Calculated properties

compound & space group & system & theory & remark & result \\
\hline
rhombohedral LaAlO3 & - & hydrogen–hydrogen defect pair (H(i)–H(i)), charge +2, Ci symmetry, local vibrational mode: the highest of 5, shared by the defect's H and H & r2SCAN meta-GGA & - & change in harmonic vibrational wavenumber upon substituting deuterium for both hydrogen atoms in the defect -934.6 cm^-1; harmonic H/D frequency ratio with both H atoms of the defect replaced by D 1.374 \\
a-InZnO (In:Zn = 1:2) & - & O atom (bonded to 4 In; 2.63 Å from the defect) at an O vacancy (charge 0; the missing O was bonded to 2 In and 2 Zn; nearest metals Zn at 1.7 Å, In at 2.1 Å, In at 2.1 Å, Zn at 2.7 Å and Zn at 3.3 Å) & HSE06 on r2SCAN geometries & such values missed their lab check; a learned potential made the glass; it may ionize in a larger cell & ¹⁷O quadrupolar coupling constant C_Q 2.23 MHz \\
bare Si0.5Ge0.5(100) slab with surface dimers buckled in a p(2 × 2) pattern & - & I atom (bonded to Si) of intact adsorbed SiH2I2, coverage = 0.82/nm2 & r2SCAN ΔSCF on r2SCAN+rVV10 geometries & its lab check passed, but had no case like this; one random arrangement of the alloy; at best metastable, as a reacted form is lower; less sure, as electrons probably drifted into a level that the hole pulls down & BE(I 3d5/2) relative to E_vac of the surface prior to adsorption (single-line experimental calibration) 625.70 eV \\
aqueous Ge-Si scission with F⁻ as the etching species (GeH2(SiH3)-SiH3 cluster for SiGe) & - & microsolvated by 2 extra waters, 1 mol/L etchant, direct reaction without forming an adduct, not the most favorable path found & LC-ωPBE-D3(BJ)/SMD//B3LYP-D4 & this method missed its lab check; ωB97M-V's barriers for Ge and SiGe are far above those from measured etch rates & Δ‡G at 25 °C (greatest increase from the reactants or any preceding local minimum) 171.1 kJ mol⁻¹ \\
amorphous Ga2O3 & - & Ga atom (neighbours O at 1.86, 1.87, 1.90, 1.91 and 2.22 Å; nearest metal Ga at 2.86 Å; 3.27 Å from the defect) at an O vacancy (charge +2; the missing O was bonded to 3 Ga; nearest metals Ga at 1.8 Å, Ga at 2.1 Å, Ga at 2.4 Å, Ga at 2.8 Å and Ga at 3.3 Å) & r2SCAN meta-GGA & such values missed their lab check; a learned potential made the glass; the structure isn't a minimum in HSE06; includes a lasting rearrangement of the glass & ⁷¹Ga quadrupole coupling C_Q (eQV_zz/h) 15.3 MHz; EFG asymmetry parameter η 0.23 \\
4H-SiC(0001), with one H on each top Si atom & - & reaction Si-H* + WF6 → Si-WF5* + HF (ligand exchange on a hydrogen-ended surface), 0.98 nm² cell & r2SCAN+rVV10 & on the hexagonally stacked one of this polytype's two terraces & energy of the slab's highest occupied state with respect to vacuum after reaction and desorption of any gaseous byproduct -6.40 eV; lowest unoccupied energy level of the product slab with respect to vacuum, without any gaseous by-product -5.00 eV; outward dipole moment change Δμ per cell after the reaction step, relative to the surface before it, excluding any gas-phase product -0.15 e Å \\
one H atom on free-standing monolayer h-BN with a vacancy cluster of one B and its three nearest neighbours & - & - & HSE06-D3(BJ) on r2SCAN+rVV10 geometries & barely checked against measurements & binding energy at the most stable site (relative to the free atom, positive if bound) 1.70 eV; deepest-site binding energy relative to ½ H2 (negative if favourable) 0.56 eV; energy relative to an adatom on the pristine sheet, at its deepest site -1.67 eV \\
atomic Cl on the Mo(111) surface & - & 1.9 Cl atoms/nm², most stable site & BEEF-vdW on rescaled rev-vdW-DF2 geometries & the same calculation in rev-vdW-DF2 missed its lab check on pure metals & energy of HCl(g) → adsorbed Cl + ½ H2(g), negative if exothermic -2.01 eV \\
fluorinated m-ZrO2(-111) with 18.0 F/nm² & - & reaction Zr* + 4 F* + 2 SiCl4(g) → Zr vacancy + ZrF2Cl2(g) + 2 SiFCl3(g) at a top Zr atom (originally bonded to 6 F; already out on the surface, 6.4 Å from its lattice site), surface: rebuilt, cell area: 1.33 nm² & ωB97M-V//r2SCAN+rVV10 & r2SCAN+rVV10 missed its lab check on which materials etch; the surface has many rebuilt forms, and lower ones may exist; the surface is metastable, as it has a lower form & overall reaction energy per atom removed 1.93 eV \\
aqueous-phase Hf–O bond breaking by HCl in the Hf(OH)3-OTi(OH)3 cluster modelling doped or mixed-composition HfO2 & - & route starting with metal binding of the new group, in 1 M pre-associated etchant with 3 extra explicit solvent waters & ωB97M-V/C-PCM//B3LYP-D4 & this method missed its lab check; includes the metal's uptake of water; the metal may hold too few waters; forms with a further bridge, which can be much lower, were left out & relative free energy of the product complex (PC) at 25 °C, with the sum of the isolated reactants set to zero -106.2 kJ mol⁻¹ \\
O_i near the a-Hf0.5Zr0.5O2/a-SiO2 interface & - & in a-Hf0.5Zr0.5O2 4.0 Å from interface 1, nearest neighbours 3 Hf + 1 O when q = +2, 1 Hf + 1 Si when q = -2 & TASK & one site in one model; the glass itself may hold the carrier; includes a wider rearrangement of the stack; the defect moves or rebonds away from this site; not converged with the cell's size; its depth differs with its charge; the same calculation in HSE06 missed its lab check & 0/-2 CTL referenced to the VBM of amorphous Hf0.5Zr0.5O2 0.66 eV \\
gaseous B(SH) & - & name: (sulfanyl)boron & binary-encounter-Bethe (BEB) theory on Hartree-Fock orbitals with an ωB97M-V threshold & this method missed its lab check & peak total electron-impact ionisation cross-section 6.06 Å² \\
theta-Al2O3 & - & fluorine–fluorine defect pair (F(O)–F(O)), ground-state structure at each charge state q & r2SCAN meta-GGA & the pair may not be bound; not checked against measurements & Ω_rel for q = +2 with EF at the valence-band maximum 3.4 Å³; defect relaxation volume in charge state +2 at EF = E_CBM 17.8 Å³; dE_f/dε_∥ ((001) biaxial strain, tension positive, charge state +2, EF = E_VBM) -62 meV/%; strain derivative of the defect formation energy under uniaxial tension along [100], charge state +2, Fermi level at the VBM 20 meV/% \\
nitrogen at the [1-10] tilt Σ3 (111) symmetric coincidence-site-lattice grain boundary in BCC Ta & - & solute concentration at the boundary of 1 atom/0.76 nm² & r2SCAN meta-GGA & not checked against measurements; the host has moments that may be an artifact & segregation energy of the interstitial solute to the free surface, referenced to an interstitial site in bulk Ta, most favourable site on either fracture surface (negative favours segregation) -0.20 eV \\
tetragonal Ru2Al3 & #139 & boron hopping between interstitial positions, at the highest-energy saddle point for 3D diffusion, B coordinated by 2 Ru and 2 Al & r2SCAN meta-GGA & - & shortest B-Ru interatomic distance 1.86 Å; shortest B-Al interatomic distance 2.05 Å; d(B–nearest ideal Ru site) 1.65 Å; B hop length 2.26 Å \\
Mo at the Al site near the interface of a-Al2O3 on ML MoS2 & - & distance to interface 1 = 2.0 Å, in a-Al2O3, O coordination number 4 & HSE06+D3(BJ) & one site in one model; includes a wider rearrangement of the stack; the defect moves or rebonds away from this site; not converged with the cell's size; this method missed its lab check; includes rebonding & ε_vert(+1 → +2) − E_VBM(monolayer MoS2) 0.34 eV; Franck-Condon relaxation energy in charge state +2 after the vertical transition from +1 1.30 eV; mass-weighted displacement ΔQ between charge states +2 and +1 5.7 amu^½ Å \\